DFT results

formula & system & theory & remark & mixing enthalpy ΔH$_{mix}$ with respect to InSe and InTe in the same 2D structure [meV per atom] \\
\hline
In$_2$TeSe & 2D form & GGA-PBEsol & doubtful: it includes the strain energy of another functional's geometry & 2.462 \\